First-principles data

* amorphous In-Ga-Zn oxide (In:Ga:Zn = 1:4:1), O atom (bonded to 1 In, 2 Ga and 1 Zn; 2.30 Å from the defect) at an O vacancy (charge +2; the missing O was bonded to 1 In, 1 Ga and 1 Zn; nearest metals Ga at 2.0 Å, Zn at 2.3 Å, In at 2.8 Å, Ga at 3.1 Å and Zn at 3.1 Å): r2SCAN (remark: such values missed their lab check; a learned potential made the glass; includes a lasting rearrangement of the glass) C_Q (e²qQ/h) of ¹⁷O 2.44 MHz, asymmetry parameter of the nuclear quadrupole interaction 0.51
* a single Cr adatom at an A step (with a square microfacet) of Au(111): transition-state theory on PBEsol with r²SCAN+rVV10's prefactor (remark: the same calculation in r2SCAN+rVV10 missed its lab check on barriers) periphery-diffusion hopping rate per path along the foot of the step at 25 °C 7600 s⁻¹, periphery-diffusion hopping rate per path along the foot of the step at 100 °C 440000 s⁻¹, periphery-diffusion hopping rate per path along the foot of the step at 250 °C 4.4e+07 s⁻¹, periphery-diffusion hopping rate per path along the foot of the step at 400 °C 5.8e+08 s⁻¹
* (101) surface of α-cristobalite SiO₂ with 4.9 Q³ silanols/nm², band of the bend of OH bonded to Ru (one mode per cell) at the reacting site after the step O-Ru(C5H5)* + H2O + H2O → O-Ru(OH)* + CpH + H2O (earlier: RuCp2 binds at O-H and loses Cp as CpH), simulation cell of 1.6 nm²: PBEsol (remark: not checked against measurements; the product may have lower forms) IIR per cell (E ⊥ surface) 5.9 km/mol
* bare MgO(100), reaction Mg(SCH3)2* + 2 H* (on O) → Mg vacancy holding 2 H + Mg(SCH3)2(g) at a top Mg atom (originally bonded to 5 O), 1.41 nm² cell: HSE06-D3(BJ)//r²SCAN+rVV10 (remark: not checked against measurements; a state may be metastable) energy required for desorption of the etch product 4.16 eV
* amorphous In-Ga-Zn-O (In:Ga:Zn = 3:2:1), In atom (bonded to 6 O; 3.75 Å from the defect) at interstitial H (charge +1; as a hydroxyl; nearest metals Ga at 2.5 Å, In at 2.6 Å, In at 2.8 Å, In at 3.1 Å and In at 3.3 Å): HSE06 on r²SCAN geometries (remark: such values missed their lab check, which had only other elements; a learned potential made the glass) ¹¹⁵In NMR quadrupolar coupling parameter C_Q -258 MHz
* the reaction NiCp2* → Ni(Cp)* + (Cp)* on Ni/Si-terminated NiSi(111) precovered with 1.3 (Cp) per nm², 1.54 nm² cell: rev-vdW-DF2 (remark: this method missed its lab check on clean surfaces' barriers; the saddle is mainly another motion than the bond's breaking; the clean surface's value is doubtful) difference in gas-referenced transition-state energy between the covered and clean surfaces (covered − clean) 0.14 eV
* Br-covered 4H-SiC(112̄0) (bare starting surface, 3.7 Br nm⁻²), cell area 1.07 nm²: RPBE//r²SCAN+rVV10 (remark: r2SCAN+rVV10 missed its lab check on level shifts) modification-induced vacuum level shift, measured against the potential deep inside the slab 0.47 eV
* gaseous RuH(iPr-amd)(CO)2⁺, doublet, cation of: dicarbonyl(N,N'-diisopropylacetamidinato)hydridoruthenium: ωB97X-D3(BJ) centre-to-ligand Ru–H distance 1.536 Å, minimum Ru–N distance between central atom and ligand 2.091 Å, largest Ru–N separation between centre and ligand 2.108 Å, centre-to-ligand Ru–C distance 1.901 Å, ∠C–Ru–C 89 deg, smallest angle between Ru–C and Ru–H bonds at the same Ru atom 85 deg
* substitutional Ni at the Ir site of the Σ5 (310)[001] symmetric tilt grain boundary in CsCl-type IrAl, Ir substitutional site, 2.1 Å off the boundary plane, 1 solute/0.85 nm²: r2SCAN (remark: not checked against measurements) solute binding energy relative to a substitutional site in bulk IrAl, negative if bound 0.12 eV
* amorphous In-Ga-Zn-O (In:Ga:Zn = 4:1:1), Zn atom (bonded to 4 O; 2.02 Å from the defect) at an O vacancy holding one H (charge -1; as H on metal; the missing O was bonded to 2 In, 1 Ga and 1 Zn; nearest metals Zn at 2.0 Å, In at 2.2 Å, In at 2.3 Å, Ga at 2.5 Å and Ga at 3.3 Å): r2SCAN (remark: not checked against measurements; a learned potential made the glass; it may ionize in a larger cell; metals trap two of the electrons, and in HSE06 such forms are almost never as stable as charge +1; without the cell's charged background, about 0.2 eV higher per unit of positive charge; with the core hole its sign may differ) initial-state Zn 1s core-level binding energy shift relative to the Zn average in the defect-free film 0.30 eV, Zn 1s binding energy shift in the initial-state approximation, relative to the same atom without the defect -0.20 eV
* gaseous MoO2I, name: iododioxomolybdenum: G0W0@ωB97X-D3(BJ)//ωB97X-D3(BJ) (remark: not checked against measurements) binding energy of occupied level 1 counted down from the HOMO, degenerate levels counted once 9.5 eV, binding energy of occupied level 2 counted down from the HOMO, degenerate levels counted once 10.6 eV, binding energy of occupied level 3 counted down from the HOMO, degenerate levels counted once 10.8 eV, binding energy of occupied level 4 counted down from the HOMO, degenerate levels counted once 11.7 eV, binding energy of occupied level 5 counted down from the HOMO, degenerate levels counted once 11.9 eV, binding energy of occupied level 6 counted down from the HOMO, degenerate levels counted once 13.2 eV
* gaseous SbMe2(SMe), name: (methanethiolato)dimethylantimony: binary-encounter-Bethe (BEB) theory on G0W0 levels//ωB97X-D3(BJ) (remark: not checked against measurements) electron energy at the ionization cross section maximum 62 eV